{"compound": "adsorbate-free m-HfO2(-111)", "system": "etch step Cl2(g) → Cl (on 1 Hf and 1 O) + Cl (on 1 Hf), with the surface's Hf-O parted (Cl2 breaking its Cl-Cl bond), lateral cell area of 1.31 nm²", "method": "rev-vdW-DF2//r2SCAN+rVV10", "remark": "not checked against measurements; a higher saddle may lie on the way; the saddle covers only a later part of the step; the saddle covers only part of the step", "reverse barrier [eV]": 0.34}
{"compound": "a-SiO2 with a surface fluorine concentration of 4.1 at./nm²", "system": "etch step (*O)2SiF2 + FNO(g) → (*O)SiF3 + *ONO (FNO breaking the Si-O back bond; once the site has reacted with 1 HF), reacting Si: initial d(Si-F) = 1.56, 1.57 Å, d(Si-O) = 1.60, 1.60 Å, 1.60 Å bond broken, 1.45 nm² supercell", "method": "transition-state theory on HSE06-D3(BJ)//r2SCAN+rVV10", "remark": "r2SCAN+rVV10 missed its lab check on barriers; a lower path may exist; one patch of a glass that a learned potential made; one site of one small amorphous model; the surface is metastable, as it has a lower form", "log10 of the rate of crossing the barrier in s⁻¹ (from the gas at 1 Torr, per free site, 25 °C)": -3.2, "log10 of the rate of crossing the barrier in s⁻¹ (from the gas at 1 Torr, per free site, 250 °C)": -1.5, "log10 of the rate of crossing the barrier in s⁻¹ (from the gas at 1 Torr, per free site, 600 °C)": -0.5, "log10 of the rate constant of crossing the barrier in s⁻¹ (from the adsorbed state, 25 °C)": 4.0, "log10 of the rate constant of crossing the barrier in s⁻¹ (from the adsorbed state, 250 °C)": 7.0}
{"compound": "Al2O3 on Si(001)", "system": "O atom (bonded to 3 Al at 1.76 to 1.84 Å; 4.5 Å from the defect's centre; 2.4 Å into the amorphous Al2O3 from the interface) at an O vacancy (charge +2; 4.3 Å into the amorphous Al2O3 from the interface) in a stack", "method": "r2SCAN ΔSCF on HSE06 geometries", "remark": "atoms' shifts narrowly missed their lab check; one small model of the interface; includes a wider rearrangement of the stack; an unsure alignment", "core-level O 1s binding-energy shift (relative to the same atom without the defect) [eV]": 0.99}
{"compound": "layered hexagonal GaN alloyed with Ca and Zr (16.7% and 16.7% of the cation sublattice, respectively), flat layers imposed", "system": "wz (0001) in-plane lattice, ε_∥ = -2%, 1 SQS, Ga32Ca8Zr8N48", "method": "r2SCAN+rVV10", "mean Bader charge of Ga [e]": 1.62, "mean Bader charge of Ca [e]": 1.43, "mean Bader charge of Zr [e]": 2.32, "mean Bader charge of N [e]": -1.70}
{"compound": "β-Si3N4(0001) with 6.0 NH2 and 6.0 NH per nm²", "system": "etch step (*N)2Si(OH)2 + HF(g) → (*N)SiF(OH)2 + *NH (HF breaking the Si-N back bond; once the site has reacted with 1 H2O; the site also has a dative bond to *NH2), 1.50 nm² cell", "method": "HSE06-D3(BJ)//r2SCAN+rVV10 with a ωB97M-V cluster correction", "remark": "r2SCAN+rVV10 missed its lab check on barriers; a higher saddle may lie on the way; a lower path may exist; includes the relief of any strain from the step before", "activation barrier (from the adsorbed state) [eV]": 1.37, "transition-state energy (relative to the separated reactants) [eV]": 0.61}
{"compound": "CdSe", "space_group": "P63mc", "system": "Te on Se's site at the I2 stacking fault on (0001), charge 0, relative to its site in the bulk", "method": "HSE06 on r2SCAN geometries (VASP)", "remark": "not checked against measurements", "site energy (0.4 Å from the fault's middle towards the anion face, in cubic stacking) [eV]": -0.011, "site energy (3.1 Å from the fault's middle towards the cation face, in cubic stacking) [eV]": -0.007}
{"compound": "amorphous indium-zinc oxide (2:1 In:Zn)", "system": "Zn atom (bonded to 4 O; 2.83 Å from the defect) at an O vacancy (charge +2; the missing O was bonded to 3 In; nearest metals In at 2.4 Å, In at 2.5 Å, Zn at 2.8 Å, In at 3.2 Å and In at 3.4 Å)", "method": "r2SCAN", "remark": "not checked against measurements; a learned potential made the glass; without the cell's charged background, about 0.2 eV higher per unit of positive charge; with the core hole its sign may differ", "initial-state Zn 1s binding-energy shift (relative to its element's mean in the defect-free film) [eV]": 0.29, "initial-state Zn 1s binding-energy shift (relative to the same atom without the defect) [eV]": 0.17}
{"compound": "gas-phase dissociative ionization e⁻ + MnCp(CO)(CNMe) → Mn(CO)(CNMe)⁺ + Cp + 2 e⁻", "system": "CNMe: methyl isocyanide", "method": "B2GP-PLYP-D3(BJ)//ωB97X-D3(BJ)", "remark": "not checked against measurements; a ground state's spin is unsure; spin-contaminated", "thermochemical threshold energy at 0 K [eV]": 8.85}
{"compound": "bare Ru(0001)", "system": "ordered monolayer of the phosphonic acid C18H39O3P (R-PO(OH)2 → RPO3H* + ½ H2, R = octadecyl), 3.17 molecules per nm², 1 per cell", "method": "optB88-vdW on rev-vdW-DF2 geometries", "remark": "not checked against measurements", "reaction energy per molecule (from the uncoated surface and the gas, negative if favourable) [eV]": -4.06}
{"compound": "InAl3As4", "space_group": "P-43m", "system": "Cu atom occupying an Al lattice site, ordered alloy, at the chemical-potential limit that minimizes the defect formation energy, μ_Cu = 0 eV and μ_Al = -1.24 eV referenced to the elements", "method": "r2SCAN with HSE06 band edges", "remark": "the defect may not keep this charge in a larger cell; not checked against measurements", "formation energy with Fermi level at valence band top (charge +2) [eV]": 2.06}
{"compound": "4H-SiC", "space_group": "P63mc", "system": "vanadium (V, which isn't a vacancy) on Si's site next to interstitial F, 4H polytype, charge -2, spin 1, on the hexagonal site of Si, about Cs symmetry, nucleus: Si with 1 F at 1.86 Å and 4 C at 1.88 to 1.95 Å, 3.08 Å from the atom with the most spin, mean of 2 alike", "method": "DD-PBE0 on HSE06 geometries", "remark": "the isotropic part lacks core polarization", "isotropic ²⁹Si hyperfine coupling a [MHz]": -18.0, "axial ²⁹Si hyperfine coupling b (A∥ = a + 2b) [MHz]": -1.14}
{"compound": "AlN", "system": "complex formed by a N self-interstitial and a Hf atom occupying an Al lattice site, charge +1, spin 1/2, about C1 symmetry, nucleus: N with 4 Al at 1.86 to 1.90 Å, 3.68 Å from the atom with the most spin, mean of 2 alike", "method": "HSE06", "principal ¹⁴N hyperfine value (smallest in size) [MHz]": 4.46, "principal ¹⁴N hyperfine value (middle in size) [MHz]": 4.49, "principal ¹⁴N hyperfine value (largest in size) [MHz]": 9.38, "core-polarization part of the isotropic ¹⁴N hyperfine coupling [MHz]": -1.44}
{"compound": "C", "space_group": "Fd-3m", "system": "complex formed by S at a substitutional site and Mg at a substitutional site, charge 0, atom: S with 3 C at 1.74 Å and 1 Mg at 2.15 Å, part of the defect", "method": "PBEsol ΔSCF on r2SCAN geometries", "remark": "such values missed their lab check, which had only other elements; one k-point can split like atoms by about 0.3 eV", "core-level S 2p binding-energy shift (relative to S on C's site at charge +2) [eV]": -4.64}
{"compound": "Si dangling bond (backed by two Si and one O) with added O near the interface of SiO2 on Si0.75Ge0.25(001) strained to Si", "system": "0.8 Å from interface 2 on the Si0.75Ge0.25 side", "method": "HISS", "remark": "one site in one model; the site was built around H, so may be tight; a lower structure may be missing; the passivant also bonds to other atoms; not checked against measurements", "binding energy (positive if bound) relative to a free O atom (charge +1 before and after) [eV]": 5.26, "binding energy (positive if bound) relative to a free O atom (charge 0 before and after) [eV]": 5.73, "binding energy (positive if bound) relative to a free O atom (charge -1 before and after) [eV]": 6.83, "binding energy (positive if bound) relative to a free O atom (Fermi level at the VBM of Si0.75Ge0.25) [eV]": 5.31, "binding energy (positive if bound) relative to a free O atom (Fermi level at mid-gap of Si0.75Ge0.25) [eV]": 5.96, "binding energy (positive if bound) relative to a free O atom (Fermi level at the CBM of Si0.75Ge0.25) [eV]": 6.55}
{"compound": "Os2Al3", "space_group": "I4/mmm", "system": "free-standing 1.06 nm diameter [100] nanowire, modeled as a periodic Al12Os8 cell of 20 atoms", "method": "RPBE on rescaled r2SCAN geometries", "remark": "not checked against measurements", "excess energy over the bulk crystal (0 K) [eV/atom]": 0.750, "excess energy per nominal surface area (0 K) [J/m²]": 2.27}
{"compound": "zinc-blende AlAs", "space_group": "F-43m", "system": "Si on Al's site next to a vacancy of Al, in its lowest form at each charge", "method": "HSE06", "remark": "not checked against measurements", "relaxation volume (charge -1, Fermi level at the valence band top) [Å³]": -15.0, "relaxation volume (charge -1, Fermi level at the conduction band bottom) [Å³]": -11.5, "slope of the formation energy with tensile biaxial strain in the (001) plane (charge -1, Fermi level at the valence band top, minimum over orientations) [meV/%]": 63, "slope of the formation energy with tensile biaxial strain in the (001) plane (charge -1, Fermi level at the valence band top, maximum over orientations) [meV/%]": 85, "slope of the formation energy with tensile strain under uniaxial stress along [110] (charge -1, Fermi level at the valence band top, minimum over orientations) [meV/%]": 8, "slope of the formation energy with tensile strain under uniaxial stress along [110] (charge -1, Fermi level at the valence band top, maximum over orientations) [meV/%]": 62}